DFT results

With r2SCAN+rVV10, we obtain for the (100) surface of HfTiO4 (space group C2/m) (15.4 Å film) an EA of 3.61 eV.
With DFT (PBEsol), we obtain for ordered HgS0.5Se0.5 (11-20) (space group No. 156) (8.5 Å thick) an average nearest-neighbor distance ⟨dNN⟩ of 2.505 angstrom, a film thickness (nucleus to nucleus) of 6.989 angstrom and a shortest interatomic distance of 2.464 angstrom.